- AsYZr, (100)-cut slab, ~8 Å thick, indexed on the ordered crystal's axes: HISS work function 3.69 eV
- CuPd₃Y₄ [Pmm2, #25], neutral palladium self-interstitial, supercell size: 32 atoms: r2SCAN density of states within about 0.4 eV of the Fermi energy 0.636 states/eV per atom